Simulation summary

DFT (PBEsol) gives CaRhO6Br [P312] (-1.2% biaxial strain in the (0001) plane) a strain energy per atom of 3.423 meV per atom and an average in-plane normal stress (+ tensile, − compressive) of -3.587 GPa. PET-OMAD-S (machine-learned potential) gives skutterudite LaRu4Sb12 (+0.75% uniaxial strain along [001]) a strain energy per atom of 0.648 meV per atom and a longitudinal stress in uniaxial tension (+) or compression (−) of 1.155 GPa. rVV10 predicts that C4H5NO4S [P-1] (+1.5% biaxial strain in the (001) plane) has a strain energy per atom of 0.269 meV per atom and an average in-plane normal stress (+ tensile, − compressive) of 0.301 GPa. PET-OMAD-S (machine-learned potential) gives Zr3Rh2PdAlIn2 [Amm2] (+1% biaxial strain in the (001) plane) a strain energy per atom of 1.910 meV per atom and an average in-plane normal stress (+ tensile, − compressive) of 1.675 GPa. MACE-MPA-0 (machine-learned potential) gives ilmenite-type nickel titanate (-2% uniaxial strain along [0001]) a strain energy per atom of 2.625 meV per atom and a longitudinal stress in uniaxial tension (+) or compression (−) of -3.940 GPa. PET-OMat-S (machine-learned potential) predicts that t-hafnium oxide (-1.6% uniaxial strain along [110]) has a strain energy per atom of 3.848 meV per atom and a longitudinal stress in uniaxial tension (+) or compression (−) of -6.845 GPa. DFT (PBEsol) gives pyrochlore yttrium ruthenate (-0.5% uniaxial strain along [001]) (remark: doubtful) a strain energy per atom of 0.228 meV per atom and a longitudinal stress in uniaxial tension (+) or compression (−) of -1.165 GPa. MACE-MPA-0 (machine-learned potential) predicts that MnFe2Pd2Ni7 [Pmm2] (+1.5% biaxial strain in the (001) plane) has a strain energy per atom of 3.764 meV per atom and an average in-plane normal stress (+ tensile, − compressive) of 3.142 GPa. MACE-MPA-0 (machine-learned potential) gives Ta3Ru [P4/mmm] (+1.5% biaxial strain in the (001) plane, other dimensions held) a strain energy per atom of 14.32 meV per atom and an average in-plane normal stress (+ tensile, − compressive) of 8.584 GPa. r2SCAN meta-GGA gives scandium(III) telluride [Fddd] (+1.2% shear strain between [100] and [001]) a strain energy per atom of 0.397 meV per atom and a shearing stress (τ) of 0.351 GPa. PET-OMat-S (machine-learned potential) predicts that manganese aluminum [P4/mmm] (+3% uniaxial strain along [110], other dimensions held) has a strain energy per atom of 8.166 meV per atom and a longitudinal stress in uniaxial tension (+) or compression (−) of 6.561 GPa. DFT (PBEsol) gives Co9Cu5 [Amm2] (+1.2% biaxial strain in the (001) plane) (remark: doubtful) a strain energy per atom of 3.419 meV per atom.